Computed values

## reaction TaCl₅(PH₃)(g) + e⁻ → TaCl₄(PH₃)⁺(g) + Cl(g) + 2e⁻
CCSD(T)//ωB97X-D3(BJ) results
remark: not checked against measurements
thermochemical threshold Eth(0 K): 10.46 eV

## HfZrO₄ (Cmmm, orthorhombic), interstitial Co (Coᵢ), chemical potentials referenced to the elemental phases
DFT-HSE06 results
remark: a lower state may be missing; a hybrid suits this metal reservoir poorly; not checked against measurements
midgap formation energy: 0.36 eV
defect charge state q (EF at midgap): 2 e
formation energy E_f of the defect with charge +4 for a Fermi level at the top of the valence band: -6.76 eV
formation energy E_f of the defect with charge +3 for a Fermi level at the top of the valence band: -6.48 eV
formation energy E_f of the defect with charge +2 for a Fermi level at the top of the valence band: -5.00 eV
formation energy E_f of the defect with charge +1 for a Fermi level at the top of the valence band: -1.77 eV